With r²SCAN+U, we obtain for triclinic Ag8Mn7ThF48 (space group #1) a net moment of 0.20 μB/atom.

With r2SCAN meta-GGA, we obtain for hexagonal MgZr12TlC6Te4 (space group #174) a net moment of 0.00 μB/atom.

Calculations on Cu3Pa7O19 (space group P63/m) with r2SCAN meta-GGA yield a net moment of 0.00 μB/atom.

Calculations on tetragonal Cu2NiAlS4 (space group #111) with r2SCAN meta-GGA (remark: the magnetic order is undecided) yield a net moment of 0.00 μB/atom.

With rev-vdW-DF2, we obtain for trigonal bismuth tellurium iodide (space group #156) a net moment of 0.00 μB/atom.

With r2SCAN meta-GGA, we obtain for monoclinic Pd5Sb (space group #12) a net moment of 0.00 μB/atom.

Calculations on W5GeB2 (space group I4/mcm) with r2SCAN meta-GGA yield a net moment of 0.00 μB/atom.

With r2SCAN meta-GGA, we obtain for monoclinic bismuth orthoborate (space group #14) a net moment of 0.00 μB/atom.